Compound	Symmetry	System	Theory	Remark	Result
(001) surface of SnF4	-	reaction Sn* + 4 F* + 3 C2H6(g) → Sn vacancy + SnF(C2H5)3(g) + 3 HF(g) at a top Sn atom (originally bonded to 6 F), A = 1.65 nm² per surface cell	r²SCAN+rVV10	this method missed its lab check on which materials etch	overall ΔE per removed atom 6.80 eV
the fourth intermediate in the aqueous cleavage of the Si-N bond of Si(NH2)3-NH2 (a cluster model of silicon nitride) by H2F3⁻	-	3 further explicit waters, etchant at 1 mol/L, associative path; at this point: adduct	ωB97M-V/SMD//B3LYP-D4	-	Wiberg bond order between the central Si and the leaving N 0.53; IAO charge on the central Si atom 1.79 e; leaving-nitrogen IAO charge -0.81 e; bond order (Wiberg) of the new Si–F linkage 0.49
O vacancy near the a-HfO2/monolayer-MoS2 interface	-	depth 5.0 Å in a-HfO2 from interface 2, 3-fold Hf-coordinated site, EF = EV(1L-MoS2), O2 molecule as reference	r²SCAN+rVV10	one site in one model; the defect moves or rebonds away from this site; not converged with the cell's size; a lower structure may be missing; not checked against measurements	E_f (q = +2) -0.50 eV
reaction Ti(CH3)2Cp2* → Ti(CH3)2(Cp)* + (Cp)* on N/Ti-terminated TiN(100)	-	-	r²SCAN+rVV10//rev-vdW-DF2	the same calculation in rev-vdW-DF2 missed its lab check; DFT didn't follow the whole path	reaction barrier measured from the adsorbed reactant 1.15 eV; Ea,app (from the gas-phase reactant) 0.08 eV
amorphous In-Ga-Zn oxide (In:Ga:Zn = 1:4:1)	-	Ga atom (bonded to 5 O at 1.87 to 2.07 Å), defect-free, quenched sample 4	HSE06 on r²SCAN geometries	such values missed their lab check; a learned potential made the glass	nuclear quadrupole coupling constant C_Q of ⁷¹Ga -19.3 MHz
amorphous InGaZnO4	-	reaction Zn-O + H2S → Zn-SH + H-O of one molecule with one Zn-O bond, at one 2 Å bond picked for a low transition state, with the attacked Zn bonded to 4 O, and the leaving O to 1 Ga, 2 Zn and 1 In at angles of 111°, 120° and 122° to the bond	r²SCAN+rVV10	a learned potential made the glass; other bonds change too	zero-point energy correction to the pre-reaction complex energy (relative to the free gas and the empty glass) 0.11 eV
diamond cubic Si	Fd-3m	Ge on Si's site next to interstitial N, net spin 1 μB at charge 0 and 0 μB at charge -1, in a metastable form at charge 0	HSE06	-	mass-weighted displacement ΔQ between charge states 0 and -1 2.17 amu^½ Å; largest atom displacement on changing charge state, 0/-1 0.41 Å
a-SnO2	-	reaction Sn-O + H2O → Sn-OH + H-O of one molecule with one Sn-O bond, site-averaged over 3 representative bonds	r²SCAN+rVV10	this method missed its lab check on reaction energies; a learned potential made the glass; the search is unsure in glasses with a metal; many such bonds gave no path; at some sites the attacked bond doesn't fully break; at some sites it includes a lasting rearrangement of the glass	ΔE_rxn (vs. free molecule + empty glass, negative = favourable) 0.68 eV
ordered Hf0.5Zr0.5O2	#7	Ti(Hf)–Al(Hf) pair, polar orthorhombic phase, Hf and Zr in alternate (001) planes, charge -2, spin 1/2, about C1 symmetry, nucleus: Zr with 7 O at 2.05 to 2.24 Å, 3.39 Å from the atom with the most spin	DD-PBE0 on HSE06 geometries	hardly checked against measurements for such a metal; the isotropic part lacks core polarization	⁹¹Zr anisotropic hyperfine coupling constant b (A∥ = a + 2b) 0.34 MHz
amorphous ternary oxide containing gallium and zinc in a mole ratio of 5 to 1	-	O atom (bonded to 3 Ga; 3.61 Å from the defect) at an O vacancy (charge 0; the missing O was bonded to 3 Ga; nearest metals Ga at 1.4 Å, Ga at 1.6 Å, Ga at 2.0 Å, Ga at 2.8 Å and Zn at 3.1 Å)	r²SCAN	not checked against measurements; a learned potential made the glass; with the core hole its sign may differ	O 1s BE shift (initial state only) vs. mean O BE of the defect-free film -0.07 eV; defect-induced initial-state shift in the O 1s binding energy of the same atom 0.03 eV
amorphous Ga-Zn oxide (Ga:Zn = 1:1)	-	O atom (neighbours Ga at 1.84 Å (which has 3 O), Ga at 1.90 Å (4 O), Zn at 1.96 Å (4 O); 2.84 Å from the defect) at an O vacancy holding one H (charge +1; as H on metal; the missing O was bonded to 1 Ga and 3 Zn; nearest metals Ga at 1.9 Å, Zn at 2.1 Å, Zn at 2.7 Å, Ga at 2.8 Å and Zn at 3.1 Å)	LAK on r²SCAN geometries	such values missed their lab check; a learned potential made the glass	¹⁷O C_Q 5.37 MHz; η (EFG) 0.59
amorphous In-Zn oxide (In:Zn = 2:1)	-	O atom (bonded to 1 In and 3 Zn at 1.90 to 2.18 Å), defect-free, quenched sample 4	HSE06 on r²SCAN geometries	such values missed their lab check; a learned potential made the glass	¹⁷O C_Q 1.82 MHz
Ir(100) surface carrying 10.2 adsorbed bromine atoms per nm², with no termination before adsorption	-	reaction 1/2 Br2(g) → Br(surface), A = 1.18 nm² per surface cell	r²SCAN+rVV10	this method missed its lab check	average reaction energy from zero to this coverage -1.65 eV; avg. reaction energy, initial coverage 6.8 nm⁻², final coverage as stated -0.51 eV
amorphous SiO2 of low density	-	reaction Si-O + H2 → Si-H + H-O of one molecule with one Si-O bond, lowest found in a search over such bonds	r²SCAN+rVV10	barely checked against measurements; the glass is a bond-switching model; probably about 0.2 eV too low, to judge by coupled cluster on molecules	transition state energy ETS (referenced to the free gas and pristine glass) 1.99 eV
carbon	#227	N(C)–Be(C) pair, charge +1, spin 1, about C3v symmetry, nucleus: C with 4 C at 1.54 Å, 3.8 Å from the atom with the most spin, mean of 6 alike	r²SCAN on HSE06 geometries	-	∫(ρ↑ − ρ↓) dV over the atom's Voronoi cell 0.010 electrons
BP (space group F-43m) doped with Ge to 2.7×10²¹ cm⁻³ (6.25% substitution of P)	-	neutral dopants on a regular lattice, r2SCAN cell of the dopant-free crystal, SOC off	TASK on r²SCAN geometries	the same calculation in HSE06 missed its lab check	hole effective mass from the plasma frequency 0.411 m_0; ωp (unscreened) 3.00 eV
trimolybdenum silicide	#223	Au solute, element-rich limits at μi = μi(pure element) or where a vacancy formation energy reaches zero, other compounds neglected	r²SCAN	not checked against measurements	equilibrium interstitial diffusion activation energy Q in the Mo-rich limit, measured from its lowest-energy site 8.23 eV; equilibrium interstitial diffusion activation energy Q in the Si-rich limit, measured from its lowest-energy site 6.91 eV
amorphous In-Ga oxide (In:Ga = 2:1)	-	O atom (neighbours Ga at 1.86 Å (which has 4 O), In at 2.10 Å (5 O), In at 2.14 Å (6 O)), defect-free, quenched sample 8	r²SCAN ΔSCF	not checked against measurements; a learned potential made the glass	O 1s binding energy relative to the average for oxygen in the defect-free film -0.12 eV
β-silicon nitride	-	P(Si)–Hf(Si) pair, charge +1, atom: P with 4 N at 1.60 to 1.66 Å, part of the defect	PBEsol ΔSCF on r²SCAN geometries	such values missed their lab check, which had only other elements	P 2p core-level binding energy shift relative to substitutional P on the Si site in charge state +1 -0.23 eV
amorphous ternary oxide containing gallium and zinc in a mole ratio of 1 to 5	-	Zn atom (neighbours O at 1.96, 1.97 and 2.22 Å; nearest metal Zn at 2.60 Å; 2.19 Å from the defect) with the most spin in its sphere at an O vacancy holding one H (charge 0; as H on metal; the missing O was bonded to 4 Zn; nearest metals Zn at 1.9 Å, Zn at 1.9 Å, Zn at 2.2 Å, Zn at 2.7 Å and Zn at 2.9 Å)	LAK on r²SCAN geometries	a learned potential made the glass; it may ionize in a larger cell; this form is never the stable one in HSE06	atomic s spin population ρs in the PAW sphere 0.080 electrons; on-site p spin magnetisation within the PAW radius 0.057 electrons; d-orbital spin population in the atom's PAW sphere 0.005 electrons
gas-phase silylation reaction MoF5 + SiH2Cl2 → Mo(SiHCl2)F4 + HF	-	-	r²SCAN-D4//ωB97X-D3(BJ)	not checked against measurements	enthalpy change of the reaction at 298 K 84.4 kJ mol⁻¹
amorphous In-Ga-Zn oxide (In:Ga:Zn = 3:2:1)	-	O atom (bonded to 2 Ga and 1 Zn; 3.33 Å from the defect) at an O vacancy (charge +2; the missing O was bonded to 1 In, 1 Ga and 1 Zn; nearest metals Ga at 2.2 Å, In at 2.5 Å, Zn at 2.6 Å, In at 3.1 Å and Ga at 3.5 Å)	r²SCAN	not checked against measurements; a learned potential made the glass; without the cell's charged background, about 0.2 eV higher per unit of positive charge; with the core hole its sign may differ	O 1s BE shift (initial state only) vs. mean O BE of the defect-free film 0.34 eV; defect-induced initial-state shift in the O 1s binding energy of the same atom 0.21 eV
(100)-cut slab of B1-ZnO (Fm-3m) with 8 cationic layers and vacuum on both sides	-	2 by 2 cell, each surface having taken up 2 HF for every 36 Å²	one-shot HSE06 on r²SCAN+rVV10 orbitals and geometries	not checked against measurements; sensitive to the arrangement of H	change in ionization potential relative to the bare film (from the bulk VBM, averaged over both surfaces) -1.02 eV
AlSb (space group F-43m) doped with Se to 1.1×10²¹ cm⁻³ (6.25% substitution of Sb)	-	periodic dopant array, charge state q = 0, cell fixed to the undoped r2SCAN+rVV10 lattice, no SOC	LAK on r²SCAN geometries	not checked against measurements	height of the Fermi level above the conduction band bottom for rigid-band doping of the pure crystal to the same free-electron density 0.259 eV; rigid-band density of states at the Fermi level of the undoped host at the same electron concentration 7.8e+21 per eV per cm³